Simulation summary

Formula; Space group; Theory; Result
Al2 Ca1 S6 Ta1; No. 4; DFT-r2SCAN; "largest atomic moment 0.35 μB; magnetisation 0.00 T; lead of parallel spins over the best other order -26 meV per magnetic atom"
Ni3Pa2O8; C2/m; r2SCAN+U; bulk modulus 153 GPa
YCr2As3; P63/mmc; r2SCAN+rVV10; energy of formation -0.82 eV per atom
Hg2 Li4 O3; No. 123; DFT-HSE06; calculated band gap 1.32 eV
Be3 Cr1; No. 221; DFT-r2SCAN; "density 3.78 g/cm³; energy above competing phases 134 meV/atom; cohesive energy 3.80 eV/atom; states at Fermi level 0.23 per eV per atom"
CsFeMoO5; Pnma; r2SCAN+U; "largest atomic moment 3.65 μB; magnetisation 0.00 T; lead of parallel spins over the best other order -244 meV per magnetic atom"
Co2B6O9F3(NO3); R-3; r2SCAN+U+rVV10; "shear modulus 57 GPa; Young's modulus 142 GPa"
Ru16 Si15 Ta1; No. 225; DFT-r2SCAN; "energy above competing phases 29 meV/atom; states at Fermi level 0.14 per eV per atom"